Compound; Space group; System; Functional; Remark; Result
ZnYGaSe2Te2; C2; -; LDA; -; hole eff. mass (directional harmonic avg.) 0.503 m0
C26H17F2NO4; P-1; 4 GPa; rVV10; without LO-TO splitting; highest-frequency Γ mode without LO–TO splitting 3227 cm^-1